Calculated properties

According to DFT-PBEsol, a neutral lanthanum vacancy (V<sub>La</sub>) (next to 4 Ge and 2 I) in La<sub>6</sub>Ge<sub>3</sub>I<sub>5</sub> (P-1) (supercell of 28 atoms) has a density of states N(E) averaged over approximately E<sub>F</sub> ± 0.4 eV of 0.437 states/eV per atom.
According to DFT-r2SCAN, an arsenic substitutional on germanium (As<sub>Ge</sub>) in ordered LaCoGe<sub>0.5</sub>Si<sub>0.5</sub> (P4mm) (1 of 4 replaced) has a density of states N(E) averaged over approximately E<sub>F</sub> ± 0.4 eV of 0.629 states/eV per atom, an electron spin polarization in an energy window around E<sub>F</sub> of 5.99 %, a total spin magnetic moment of the cell of 4.279 μ_B and a maximum site-projected spin moment of 0.817 μ_B.
According to DFT-r2SCAN, neutral magnesium on the yttrium site (Mg<sub>Y</sub>) in MgYSc<sub>2</sub>O (P4/mmm) (supercell of 30 atoms) has a density of states N(E) averaged over approximately E<sub>F</sub> ± 0.4 eV of 0.692 states/eV per atom.
At the r²SCAN-L level, PdHF<sub>6</sub> (C2/m) shows a density of states N(E) averaged over approximately E<sub>F</sub> ± 0.4 eV of 0.705 states/eV per atom.
At the DFT-HSE06 level, a neutral silicon vacancy (V<sub>Si</sub>) (4-fold site) in Sr<sub>2</sub>Pt<sub>4</sub>NiSi<sub>3</sub> (P-4m2) (supercell of 30 atoms) shows a density of states N(E) averaged over approximately E<sub>F</sub> ± 0.4 eV of 0.432 states/eV per atom.
According to r²SCAN+rVV10, a gallium substitutional on arsenic (Ga<sub>As</sub>) (8-fold site) in V<sub>3</sub>As<sub>2</sub> (P4/m) (1 of 16 replaced) (remark: doubtful) has a density of states N(E) averaged over approximately E<sub>F</sub> ± 0.4 eV of 0.604 states/eV per atom, an electron spin polarization in an energy window around E<sub>F</sub> of 9.77 %, a total spin magnetic moment of the cell of 20.68 μ_B and a maximum site-projected spin moment of 1.886 μ_B.
According to DFT-HSE06, Hf<sub>2</sub>PdAu<sub>3</sub> (P4mm) has a density of states N(E) averaged over approximately E<sub>F</sub> ± 0.4 eV of 0.198 states/eV per atom.
At the SCAN+rVV10 level, Mn<sub>2</sub>Al (I4/mmm) shows a density of states N(E) averaged over approximately E<sub>F</sub> ± 0.4 eV of 0.799 states/eV per atom.
At the DFT-r2SCAN level, Fe substituting for Pt in Pt2Sn3 (P63/mmc) (25% Fe) shows a density of states N(E) averaged over approximately E<sub>F</sub> ± 0.4 eV of 0.367 states/eV per atom, an electron spin polarization in an energy window around E<sub>F</sub> of -14.88 %, a total spin magnetic moment of the cell of 2.344 μ_B and a maximum site-projected spin moment of 2.553 μ_B.
According to DFT-r2SCAN, Pd<sub>2</sub>AsSe (P2<sub>1</sub>/c) has a density of states N(E) averaged over approximately E<sub>F</sub> ± 0.4 eV of 0.456 states/eV per atom.
According to DFT-PBEsol, a manganese substitutional on iridium (Mn<sub>Ir</sub>) in EuIrAl<sub>4</sub>Si<sub>2</sub> (P4/mmm) (1 of 4 replaced) (remark: doubtful) has a density of states N(E) averaged over approximately E<sub>F</sub> ± 0.4 eV of 0.674 states/eV per atom and a total spin magnetic moment of the cell of 27.78 μ_B.
According to DFT-r2SCAN, Nb<sub>5</sub>Ge<sub>2</sub>Sb (Fmmm) has a density of states N(E) averaged over approximately E<sub>F</sub> ± 0.4 eV of 0.535 states/eV per atom.